Calculations on Mo on Al's site in wurtzite AlN [P63mc] (charge +2, spin 1/2, about Cs symmetry, nucleus: Mo with 4 N at 1.88 to 1.95 Å, part of the defect and with the most spin) with HSE06 (remark: transition-metal guests' couplings missed their lab check; the orbital term is left out, and may be large) yield a ⁹⁵Mo HFC tensor principal component closest to zero of 41.0 MHz, a ⁹⁵Mo principal hyperfine coupling constant of intermediate magnitude of 41.1 MHz, a ⁹⁵Mo hyperfine A-tensor eigenvalue with the largest absolute value of 134 MHz and a core-polarisation component of the molybdenum-95 isotropic hyperfine interaction of 17.0 MHz.